First-principles data

According to optB88-vdW//r2SCAN+rVV10, the reaction O-H* + Hf(NMe2)4 → O-Hf(NMe2)3* + HNMe2 (Hf(NMe2)4 = tetrakis(dimethylamido)hafnium) at a full inhibitor layer of 1,2,4-triazole (bound by triazole + OH* → C2H2N3* + H2O; 4.2 per nm²), less one molecule per cell, on amorphous HfO2 with 6.7 OH per nm² (1.19 nm² cell) (remark: not checked against measurements; one patch of a glass that a learned potential made; the top may be a constrained point on the way into the layer) has a ΔE‡ relative to the separated reactants of -0.61 eV, a reaction barrier from the adsorbed state of 0.75 eV and a TS energy on the inhibited surface relative to that on the uninhibited surface, each at its best site of 1.41 eV.
At the rev-vdW-DF2//r2SCAN+rVV10 level, the reaction AlH3(NMe3) → AlH3* + NMe3* (AlH3(NMe3) = trihydrido(trimethylamine)aluminium) at a full inhibitor layer of aniline (bound by aniline → C6H6N* + ½ H2; 4.5 per nm²) on bare TiN(100) (1.78 nm² cell) (remark: not checked against measurements; a higher saddle may lie on the way; from a constrained structure, not a true saddle; the inhibitors move aside, over an unknown barrier) shows a ΔE‡ relative to the separated reactants of 2.33 eV and a TS energy on the inhibited surface relative to that on the uninhibited surface, each at its best site of 3.63 eV.